Calculated properties

crystal  space group  system  functional  remark  result
ZrTiCl8  P2  +1.5% biaxial strain in the (001) plane, other dimensions held  DFT (LDA)  doubtful  m<sub>h</sub>* (harmonic average over directions) 1.904 m_e
SnGeSi4N8  Pm  -1% biaxial strain in the (001) plane  DFT-PBE  doubtful  m<sub>h</sub>* (harmonic average over directions) 1.944 m_e
BaTi2O5  C2  -1.2% biaxial strain in the (100) plane  DFT-PBEsol  -  m<sub>h</sub>* (harmonic average over directions) 2.465 m_e; total energy per atom referenced to zero strain 2.873 meV/atom; ⟨σ<sub>∥</sub>⟩ (tension positive) -2.969 GPa
InSc<sub>3</sub>YN<sub>5</sub>  Cm, no. 8  -1% biaxial strain in the (010) plane  DFT-PBEsol  -  m<sub>h</sub>* (harmonic average over directions) 0.567 m_e; total energy per atom referenced to zero strain 3.429 meV/atom; ⟨σ<sub>∥</sub>⟩ (tension positive) -4.386 GPa
BiLi<sub>5</sub>O  F-43m, no. 216  at 2 GPa  PBE+D3(BJ)  -  m<sub>h</sub>* (harmonic average over directions) 0.130 m_e
Al<sub>2</sub>YLaO<sub>6</sub>  R32, no. 155  +2% biaxial strain in the (0001) plane, other dimensions held  DFT-PBE  -  m<sub>h</sub>* (harmonic average over directions) 0.989 m_e; total energy per atom referenced to zero strain 11.87 meV/atom; ⟨σ<sub>∥</sub>⟩ (tension positive) 8.842 GPa
cubic antiperovskite Ca<sub>3</sub>NSb  -  -  DFT-PBEsol  -  m<sub>h</sub>* (harmonic average over directions) 0.138 m_e; arithmetic mean of the Voigt and Reuss shear moduli 53.10 GPa; Young's modulus (Voigt–Reuss–Hill average) 124.1 GPa; elastic modulus C<sub>11</sub> 135.0 GPa; elastic modulus C<sub>12</sub> 25.97 GPa
hafnium(IV) silicate  P2, no. 3  -  DFT-PBEsol  doubtful  m<sub>h</sub>* (harmonic average over directions) 2.259 m_e
Zn<sub>2</sub>CdMgO<sub>4</sub>  P3m1, no. 156  +1.5% biaxial strain in the (0001) plane  DFT-PBEsol  -  m<sub>h</sub>* (harmonic average over directions) 0.476 m_e; total energy per atom referenced to zero strain 2.872 meV/atom; ⟨σ<sub>∥</sub>⟩ (tension positive) 2.372 GPa
PbHf<sub>2</sub>Sr<sub>3</sub>O<sub>9</sub>  P-3m1, no. 164  -  revPBE  doubtful  m<sub>h</sub>* (harmonic average over directions) 1.303 m_e
TeBr2  P42/mnm  at 1 GPa  rev-vdW-DF2  -  m<sub>h</sub>* (harmonic average over directions) 0.374 m_e
sodium lanthanum titanate  I-42m, no. 121  -  PBEsol+U  doubtful  m<sub>h</sub>* (harmonic average over directions) 1.920 m_e
MgZn2O3  Cmc21  -3% biaxial strain in the (001) plane  DFT (LDA)  -  m<sub>h</sub>* (harmonic average over directions) 0.780 m_e
PbSnO3  P4mm  -  DFT-PBEsol  doubtful  m<sub>h</sub>* (harmonic average over directions) 1.652 m_e
GeSn<sub>2</sub>N<sub>4</sub>  Pm, no. 6  -  DFT-PBE  doubtful: the gap is so narrow that the bands may be inverted  m<sub>h</sub>* (harmonic average over directions) 1.514 m_e
Al<sub>3</sub>Y<sub>2</sub>Sc<sub>3</sub>N<sub>8</sub>  Cm, no. 8  on the lattice of Sc3In2Al3N8  DFT (r2SCAN)  -  m<sub>h</sub>* (harmonic average over directions) 0.479 m_e